compound	case	method	remark	solute binding energy at the most stable site relative to a substitutional site in bulk Mo, negative if bound [eV]
Al-doped Σ7 (321)[-111] symmetric tilt grain boundary in bcc Mo	one solute atom per 0.93 nm²	PBEsol	the same calculation in r2SCAN missed its lab check	-0.34